{"compound": "(11-20) CsKPtCl3Br3 surface", "space_group": "R3m", "system": "3.7 Å film", "method": "DFT-PBE", "average nearest-neighbor distance [Å]": 2.618, "film thickness (nucleus to nucleus) [Å]": 3.520, "minimum distance between any two atoms [Å]": 2.367}
{"compound": "(11-20) Mg2SSe surface", "space_group": "P3m1", "system": "10.3 Å film", "method": "DFT-PBE", "average nearest-neighbor distance [Å]": 2.464, "film thickness (nucleus to nucleus) [Å]": 8.850, "minimum distance between any two atoms [Å]": 2.364}
{"compound": "PtCrSb2", "system": "(10-10) film, about 7 Å thick, with Bi for the outermost Sb", "method": "DFT-PBEsol", "average nearest-neighbor distance [Å]": 2.699, "out-of-plane distance between the outermost atoms [Å]": 6.109, "nearest-neighbor distance between a substituted site and the rest of the film [Å]": 2.784}
{"compound": "LiCoPO4", "space_group": "I-4", "system": "(100) surface, 7.1 Å film", "method": "DFT-PBEsol", "average nearest-neighbor distance [Å]": 1.641, "film thickness (nucleus to nucleus) [Å]": 6.465, "minimum distance between any two atoms [Å]": 1.526}
{"compound": "(001) alpha-ZnP2 surface", "space_group": "P43212", "system": "13.8 Å film", "method": "DFT-PBEsol", "average nearest-neighbor distance [Å]": 2.223, "film thickness (nucleus to nucleus) [Å]": 11.98, "minimum distance between any two atoms [Å]": 2.171}
{"compound": "(11-20) RbGdS2 surface", "space_group": "R-3m", "system": "6.1 Å film", "method": "DFT-PBEsol", "average nearest-neighbor distance [Å]": 2.810, "film thickness (nucleus to nucleus) [Å]": 4.613, "minimum distance between any two atoms [Å]": 2.600}
{"compound": "(10-10) NiAs-type FeTe surface", "system": "10.7 Å film", "method": "DFT-PBE", "average nearest-neighbor distance [Å]": 2.569, "film thickness (nucleus to nucleus) [Å]": 9.573, "minimum distance between any two atoms [Å]": 2.414}
{"compound": "(010) RbAgHfTe3 surface", "space_group": "P21/m", "system": "6.2 Å film", "method": "DFT-PBEsol", "average nearest-neighbor distance [Å]": 2.871, "film thickness (nucleus to nucleus) [Å]": 5.657, "minimum distance between any two atoms [Å]": 2.670}
{"compound": "(010) In4GaP4As surface", "space_group": "Cm", "system": "4.1 Å film", "method": "DFT-PBEsol", "average nearest-neighbor distance [Å]": 2.427, "film thickness (nucleus to nucleus) [Å]": 3.087, "minimum distance between any two atoms [Å]": 2.290}
{"compound": "SnGeSe4", "space_group": "C2/m", "system": "sheet, 1 layer", "method": "PBE+D3(BJ)", "average nearest-neighbor distance [Å]": 2.612, "out-of-plane distance between the outermost atoms [Å]": 3.151, "a [Å]": 3.716, "b-axis lattice constant [Å]": 6.438}
{"compound": "(11-20) K4HgP2 surface", "space_group": "R-3m", "system": "8.4 Å film", "method": "DFT-PBEsol", "average nearest-neighbor distance [Å]": 2.824, "film thickness (nucleus to nucleus) [Å]": 5.612, "minimum distance between any two atoms [Å]": 2.383}
{"compound": "WGeSi", "space_group": "P4/mmm", "system": "(110) surface, 9.2 Å film", "method": "DFT-PBEsol", "average nearest-neighbor distance [Å]": 2.549, "film thickness (nucleus to nucleus) [Å]": 7.277, "minimum distance between any two atoms [Å]": 2.465}